Calculated properties

| formula | space group | functional | result |
|---|---|---|---|
| Hg₃SiTe₂F₆ | P3̄m1 | DFT-HSE06 | computed smallest direct band-gap energy Eg,dir 3.66 eV |
| K₃NaH₄ | Pm3̄m | HSE06+D3 | computed smallest direct band-gap energy Eg,dir 3.18 eV; mass per unit volume 1.56 g/cm^3; energy relative to competing phases 44 meV per atom |
| NaAgTe | Pnma | DFT-r2SCAN | computed smallest direct band-gap energy Eg,dir 0.92 eV |
| Hf₂N₂IBr | Pmm2 | HSE06+D3 | computed smallest direct band-gap energy Eg,dir 2.80 eV; mass per unit volume 7.56 g/cm^3; energy relative to competing phases 24 meV per atom |
| AcTeBr | P4/nmm | DFT-r2SCAN | computed smallest direct band-gap energy Eg,dir 1.23 eV |
| K₂BeGeS₄ | I4̄2m | r2SCAN+rVV10 | computed smallest direct band-gap energy Eg,dir 3.26 eV |
| RbCl3 | P63/mmc | DFT-HSE06 | computed smallest direct band-gap energy Eg,dir 3.01 eV |
| KCuH₂ | I4/mcm | DFT-HSE06 | computed smallest direct band-gap energy Eg,dir 2.81 eV |